Task: estimate the HSE result for a substitutional La impurity at the Hf site (La_Hf) in a-Al₂₅Hf₁₂.₅O₆₂.₅ (at.%) (remark: this method missed its lab check; a learned potential made the glass).
Answer: spread (1σ) across sites of the vertical defect level above Ev for charge 0 to -1 0.10 eV

Task: estimate the r²SCAN with HSE06's shift result for amorphous Si28Ge20Sb18Se34 (remark: a learned potential made the glass).
Answer: refractive index (1550 nm) 3.954

Q: What does r²SCAN+rVV10 give for amorphous Si70Al24B6 oxynitride with 68% N (remark: a learned potential made the glass)?
A: The average BEC of Al is 2.79 e, the average BEC of B is 2.11 e, the average BEC of N is -2.32 e, the average BEC of O is -2.01 e and the average BEC of Si is 3.25 e.

Task: estimate the r²SCAN result for Co at an interstitial site (Coᵢ) in a-Zr₁₈.₁₈Al₁₈.₁₈O₆₃.₆₄ (at.%) (mean over sites) (remark: the same calculation in HSE06 failed its lab check; a learned potential made the glass).
Answer: transition level ε(3+/4+) measured from the VBM -0.30 eV, transition level ε(2+/3+) measured from the VBM 0.79 eV, transition level ε(1+/2+) measured from the VBM 2.31 eV and transition level ε(0/1+) measured from the VBM 3.36 eV